Calculations on the (110) surface of AgGaSnSe4 (space group I-4) with r2SCAN+rVV10 yield a surface formation energy of 0.6 J m⁻².
With r2SCAN meta-GGA, we obtain for SrCuZn(PO4)2 (space group P-1) a G-modulus of 46 GPa and a Young modulus of 119 GPa.
With the study of doping limits (r2SCAN+rVV10, against HSE06's band edges), we obtain for cadmium germanium phosphide chalcopyrite a Fermi-level limit for hole doping, measured upward from the top of the valence band of -0.08 eV and an n-type pinning energy below the CBM of 0.10 eV.
Calculations on rhombohedral Li6Cu7 (space group R-3m) with r2SCAN meta-GGA yield a net magnetic moment μ of 0.0 μB/atom.
Calculations on Ca6ZrSe8 (space group Fm-3m) with r2SCAN+rVV10 yield a volume of 27 Å³ per atom.
With r2SCAN meta-GGA, we obtain for tetragonal Sr5Bi2O2 (space group P4/mmm) a ρ_calc of 5.66 g/cc, an energy relative to competing phases of 56 meV per atom and a cohesive energy (E_coh) of 4.07 eV atom⁻¹.
Calculations on the (010) facet of orthorhombic ScGe (scandium monogermanide) (space group Cmcm) with r2SCAN meta-GGA yield a r2SCAN molecular adsorption energy of CH4 of -0.17 eV.
With r2SCAN meta-GGA, we obtain for monoclinic Ba2Ti3Ta4O18 (space group P21/c) a net magnetic moment μ of 0.0 μB/atom.